{"formula": "Rb4Li2BiSb", "sg": "Amm2", "case": "+3% uniaxial strain along [001]", "xc": "PET-OMat-S (machine-learned potential)", "min. optical phonon freq. at Γ (imag. as negative) [cm⁻¹]": 37.35}
{"formula": "MgCuN", "sg": "No. 131", "xc": "MACE-MPA-0 (machine-learned potential)", "V/N [Å³/atom]": 12.7}
{"formula": "In3AlAs4", "sg": "Pmm2", "xc": "MN15-L", "computed E_gap [eV]": 0.86}
{"formula": "LaIrCo₂", "sg": "No. 12", "xc": "optB86b-vdW", "computed E_gap [eV]": 0.00}